Computed values

formula & system & functional & remark & multiplicity of the electronic ground state \\
\hline
gaseous Nb(NH2)⁻ & anion of: amidoniobium & ωB97M-V//ωB97X-D3(BJ) & - & 4 \\
gaseous PtO3⁻ & anion of: platinum trioxide & ωB97M-V//ωB97X-D3(BJ) & - & 2 \\
gaseous Ir(O2CH) & name: (formato)iridium & ωB97M-V//ωB97X-D3(BJ) & a ground state's spin is unsure & 3 \\
gaseous IrO4⁺ & cation of: iridium tetroxide & ωB97M-V//ωB97X-D3(BJ) & - & 1 \\